DFT results

Task: estimate the DFT-r2SCAN result for K5Mo4Re7O31 [Amm2].
Answer: volume 12 Å³/atom

Task: estimate the r²SCAN+rVV10 result for W2Be10C7 [P-3m1].
Answer: formation energy -0.2 eV/atom